{"formula": "thorium iridium silicide (ThIrSi3)", "sg": "#107", "case": "neutral interstitial H atom, under -2% of biaxial strain in the (001) plane (on the ordered crystal's own axes), 25-atom cell, from the pure elements", "xc": "MACE-MPA-0 (machine-learned potential)", "formation enthalpy [eV]": 0.74}
{"formula": "tungsten titanium molybdenum carbide (WTi3Mo2C6)", "sg": "#12", "xc": "r²SCAN+SOC", "density of electronic states g(E) within roughly 0.4 eV on either side of the Fermi level [states/eV per atom]": 0.315}
{"formula": "RuAl8 intermetallic", "case": "thin (100)-oriented layer, about 13 Å thick ({110} on the underlying cubic axes), with Co for the outermost Al", "xc": "PBEsol", "nearest-neighbor distance averaged over all atoms [angstrom]": 2.447, "out-of-plane distance between the outermost atoms [angstrom]": 10.24, "nearest-neighbour distance from a substitution site to the rest of the slab [angstrom]": 2.246}
{"formula": "Ag7In6 intermetallic", "sg": "#166", "case": "(10-11) surface plane, 14.4 Å film", "xc": "r²SCAN+D4", "density of electronic states g(E) within roughly 0.2 eV on either side of the Fermi level [states/eV per atom]": 0.265}